Simulation summary

[r2SCAN] Sr3Ta2TiO9 (space group P-3m1): lattice constant a = 5.650 Å, c = 6.924 Å
[PBEsol+DMFT] orthorhombic Rh₂Ni (space group Pmmn), (001) surface, 15.5 Å thick film: largest screened d-shell local moment in the paramagnetic phase = 0.302 μ_B, largest instantaneous d-electron local moment = 1.351 μ_B, mass enhancement factor = 1.557